First-principles data

Task: estimate the ωB97M-V//ωB97X-D3(BJ) result for the gas-phase electron-impact dissociative ionization e + IrH$_{2}$Cl → IrH$_{2}$⁺ + Cl + 2e (remark: not checked against measurements).
Answer: thermochemical threshold energy at 0 K 12.15 eV